With PBEsol, we obtain for Ni substituting for Pt (site 1 of 2) in Co5Pt2Pd (R3m) (25% Ni) a density of states within about 0.4 eV of the Fermi level of 1.062 states/eV per atom, a spin polarisation near the Fermi level of -62.70 %, a net spin moment of the cell of 19.73 μB and a largest spin moment on one atom of 1.909 μB.